Calculations on a (11-20)-oriented ZnMgO<sub>2</sub> surface (P3m1) (6.5 Å thick layer) with DFT (r2SCAN) yield a surface energy σ of 1.35 J/m².

Calculations on a (010)-oriented ZnGeN<sub>2</sub> surface (P2<sub>1</sub>/c) (12.7 Å thick layer) with PET-OMAD-S+D3(BJ) (machine-learned potential) yield a surface energy σ of 1.74 J/m².

With SevenNet-0 (machine-learned potential), we obtain for a (100)-oriented gamma′-AlCu<sub>3</sub> surface (6.4 Å thick layer) a surface energy σ of 1.18 J/m².

With PET-MAD-S 1.6 (machine-learned potential), we obtain for a (11-20)-oriented TlBaSiH surface (P3m1) (6.8 Å thick layer) a surface energy σ of 0.70 J/m².